Computed values

## aqueous cleavage of the Ge-S bond of Ge(OH)3-SGeH3 (a cluster model of sulfur-passivated germanium) by H2O2 (keeping its O-O bond), extra explicit waters: 3, etchant: 1 M, mechanism: associative
ωB97M-V/SMD//B3LYP-D4 results
remark: this method missed its lab check
product complex (PC) electronic energy relative to infinitely separated reactants: 1.1 kJ mol⁻¹

## aqueous cleavage of the Si-H bond of Si(SiH3)(CH3)(OH)-H (a cluster model of silicon with carbon) by F⁻, extra explicit waters: 3, etchant: 1 M, mechanism: associative
ωB97M-V/SMD//B3LYP-D4 results
remark: this method missed its lab check
product complex (PC) electronic energy relative to infinitely separated reactants: -83.8 kJ mol⁻¹

## ethylenediamine-assisted reaction Ge(SiH3)(OH)2-SiH3 + H2O (aq, Ge-Si cleavage, SiGe cluster model), extra explicit waters: 3, etchant: 1 M, mechanism: associative
ωB97M-V/SMD//B3LYP-D4 results
remark: this method missed its lab check
product complex (PC) electronic energy relative to infinitely separated reactants: -66.8 kJ mol⁻¹

## aqueous cleavage of the Si-N bond of Si(OSi(OH)3)(OH)2-NHSiH3 (a cluster model of nitride with silica on it) by HF2⁻, extra explicit waters: 3, etchant: 1 M, mechanism: associative
ωB97M-V/SMD//B3LYP-D4 results
remark: this method missed its lab check
product complex (PC) electronic energy relative to infinitely separated reactants: -118.0 kJ mol⁻¹

## aqueous Si-Si cleavage reaction between HF and the Si(SiH3)2(OH)-SiH3 cluster model of silicon, extra explicit waters: 6, etchant: 1 M, mechanism: associative
ωB97M-V/SMD//B3LYP-D4 results
remark: this method missed its lab check
product complex (PC) electronic energy relative to infinitely separated reactants: -135.8 kJ mol⁻¹

## Ge(SiH3)(OH)2-SiH3 + NH4⁺/F⁻ (aqueous Ge–Si cleavage, SiGe cluster model), associative mechanism, 3 additional explicit waters, preformed etchant complex at 1 mol/L
ωB97M-V/SMD//B3LYP-D4 results
remark: this method missed its lab check
product complex (PC) electronic energy relative to infinitely separated reactants: -62.1 kJ mol⁻¹

## Ge–O bond cleavage in Ge(OH)3-OSiH3, a cluster model of oxidized SiGe, via acidic hydrolysis with H3O⁺ in aqueous solution, extra explicit waters: 3, etchant: 1 M, mechanism: associative
ωB97M-V/SMD//B3LYP-D4 results
remark: this method missed its lab check; probably too high, as the hydronium must stay beside the bond
product complex (PC) electronic energy relative to infinitely separated reactants: -28.9 kJ mol⁻¹

## scission of the In-N bond in [In(OH)3-NH2]⁻ (a model cluster for InN in alkaline media) by HF2⁻ in aqueous solution, with 3 extra explicit water molecules and 1 M etchant, route where the new group first attaches to the metal
ωB97M-V/SMD//B3LYP-D4 results
remark: this method missed its lab check; continuum solvation is poor at so high a charge; includes the metal's uptake of water; the metal may hold too few waters
product complex (PC) electronic energy relative to infinitely separated reactants: -141.7 kJ mol⁻¹

## HF-mediated Sn–O bond scission in the SnO2 model cluster Sn(OH)3-OSn(OH)3 in water, no further explicit waters, etchant at 1 mol/L, a path on which the metal first binds the new group
ωB97M-V/SMD//B3LYP-D4 results
remark: this method missed its lab check; includes the metal's uptake of water; the metal may hold too few waters; forms with a further bridge, which can be much lower, were left out
product complex (PC) electronic energy relative to infinitely separated reactants: -57.2 kJ mol⁻¹

## the aqueous cleavage of the Si-C bond of SiF3-CH3 (a cluster model of a low-k organosilicate) by water, 2 further explicit waters, in pure water, associative path
ωB97M-V/SMD//B3LYP-D4 results
remark: this method missed its lab check
product complex (PC) electronic energy relative to infinitely separated reactants: -99.4 kJ mol⁻¹

## aqueous cleavage of the Si-Si bond of Si(OH)-Si across the dimer of a nine-atom cage cut from Si(100) and capped with H (a cluster model of silicon) by F⁻, extra explicit waters: 3, etchant: 1 M, mechanism: associative
ωB97M-V/SMD//B3LYP-D4 results
remark: this method missed its lab check
product complex (PC) electronic energy relative to infinitely separated reactants: -120.5 kJ mol⁻¹

## HF-mediated Si–O bond scission in the SiO2 model cluster Si(OH)2F-OSiH3 in water, extra explicit waters: 3, etchant: 1 M, mechanism: associative
ωB97M-V/SMD//B3LYP-D4 results
remark: this method missed its lab check
product complex (PC) electronic energy relative to infinitely separated reactants: -46.7 kJ mol⁻¹

## aqueous cleavage of the Si-C bond of SiF-CH2 at a corner of the cage Si4(CH2)6, whose other corners bear H (a cluster model of SiC) by water, extra explicit H2O: 3, medium: pure water, mechanism: associative
ωB97M-V/SMD//B3LYP-D4 results
remark: this method missed its lab check
product complex (PC) electronic energy relative to infinitely separated reactants: -101.8 kJ mol⁻¹

## Si–O bond cleavage in Si(OSiH3)(OH)2-OSiH3 (SiO2 cluster model) by HF with H3PO4 in aqueous solution, associative mechanism, 3 additional explicit waters, preformed etchant complex at 1 mol/L
ωB97M-V/SMD//B3LYP-D4 results
remark: this method missed its lab check
product complex (PC) electronic energy relative to infinitely separated reactants: -47.9 kJ mol⁻¹

## the aqueous cleavage of the In-Sb bond of InCl2(H2O)-SbH2 (a cluster model of InSb) by HCl, 3 further explicit waters, etchant at 1 mol/L, its parts already together, a path on which the metal first binds the new group
ωB97M-V/SMD//B3LYP-D4 results
remark: this method missed its lab check; includes the metal's uptake of water; the metal may hold too few waters
product complex (PC) electronic energy relative to infinitely separated reactants: -49.5 kJ mol⁻¹

## acidic Si-O hydrolysis of Si(OH)3-OZr(OH)3 (Zr silicate cluster) with H3O⁺(aq), extra explicit waters: 3, etchant: 1 M, mechanism: associative
ωB97M-V/SMD//B3LYP-D4 results
remark: this method missed its lab check; includes the metal's uptake of water; the metal may hold too few waters; forms with a further bridge, which can be much lower, were left out
product complex (PC) electronic energy relative to infinitely separated reactants: -117.1 kJ mol⁻¹

## the aqueous cleavage of the Si-O bond of Si(OSiH3)(OH)2-OSiH3 (a cluster model of SiO2) by H3PO4, 3 further explicit waters, etchant at 1 mol/L, associative path
ωB97M-V/SMD//B3LYP-D4 results
remark: this method missed its lab check
product complex (PC) electronic energy relative to infinitely separated reactants: -45.0 kJ mol⁻¹

## the aqueous cleavage of the Si-Si bond of SiH(OSiH3)2-SiH3 (a cluster model of silicon's native oxide) by water, 3 further explicit waters, in pure water, associative path
ωB97M-V/SMD//B3LYP-D4 results
remark: this method missed its lab check
product complex (PC) electronic energy relative to infinitely separated reactants: -150.9 kJ mol⁻¹

## the aqueous cleavage of the Ge-O bond of GeCl2(OH)-OGeH3 (a cluster model of GeO2) by H2O2 (keeping its O-O bond), 3 further explicit waters, etchant at 1 mol/L, associative path
ωB97M-V/SMD//B3LYP-D4 results
remark: this method missed its lab check
product complex (PC) electronic energy relative to infinitely separated reactants: -17.8 kJ mol⁻¹

## Si-N bond-breaking reaction in wet etching of silicon nitride by aqueous F⁻ (cluster model Si(NH2)3-NH2), extra explicit waters: 3, etchant: 1 M, mechanism: associative
ωB97M-V/SMD//B3LYP-D4 results
remark: this method missed its lab check
product complex (PC) electronic energy relative to infinitely separated reactants: -74.1 kJ mol⁻¹

## aqueous-phase HF2⁻-induced Zn–O cleavage of Zn(OH)(H2O)2–OIn(OH)2(H2O) (a cluster representing an oxide of In, Ga, Zn or Sn, such as IGZO or ITO), with 3 extra explicit water molecules and 1 M etchant, route where the new group first attaches to the metal
ωB97M-V/SMD//B3LYP-D4 results
remark: this method missed its lab check; includes the metal's uptake of water; the metal may hold too few waters; forms with a further bridge, which can be much lower, were left out
product complex (PC) electronic energy relative to infinitely separated reactants: -90.5 kJ mol⁻¹

## the aqueous cleavage of the Si-N bond of Si(NH2)3-NHSiH3 (a cluster model of silicon nitride) by NH2OH (by its O), 3 further explicit waters, etchant at 1 mol/L, associative path
ωB97M-V/SMD//B3LYP-D4 results
remark: this method missed its lab check
product complex (PC) electronic energy relative to infinitely separated reactants: -99.8 kJ mol⁻¹

## Si-N bond-breaking reaction in wet etching of silicon nitride by aqueous HF plus H3O⁺ (cluster model Si(NH2)3-NHSiF3), associative mechanism, 3 additional explicit waters, preformed etchant complex at 1 mol/L
ωB97M-V/SMD//B3LYP-D4 results
remark: this method missed its lab check
product complex (PC) electronic energy relative to infinitely separated reactants: -280.4 kJ mol⁻¹

## HF-mediated Ga–P bond scission in the GaP model cluster Ga(OH)2(H2O)-PH2 in water, no further explicit waters, etchant at 1 mol/L, a path on which the metal first binds the new group
ωB97M-V/SMD//B3LYP-D4 results
remark: this method missed its lab check; includes the metal's uptake of water; the metal may hold too few waters
product complex (PC) electronic energy relative to infinitely separated reactants: -63.9 kJ mol⁻¹